Computed values

crystal; space group; system; method; elastic strain energy [meV atom⁻¹]; mean in-plane normal stress in the tension-positive convention [GPa]
AgCo₂Cu; P2/m; (001) biaxial strain, ε∥ = +2.25%, ε⊥ = 0; PET-OMat-S (machine-learned potential); 14.28; 7.295
lithium formate monohydrate (LiCH₃O₃); -; (001) biaxial strain, ε = -1.5%; MACE-MPA-0+D3(BJ) (machine-learned potential); 0.396; -0.429